First-principles data

We ran r²SCAN on Fe4Te3S5 (R3) (remark: doubtful: it includes the strain energy of another functional's geometry) and found that its energy of mixing from FeTe2 and FeS2 in the Pa-3 structure is 103.2 meV/atom.